First-principles data

When the reaction RuO(PhEt)* → Ru(PhEt)* + O* on Ru(0001) (PhEt: ethylbenzene) is calculated with RPBE//rev-vdW-DF2, the ETS − EIS, with the adsorbed reactant as initial state is 0.21 eV.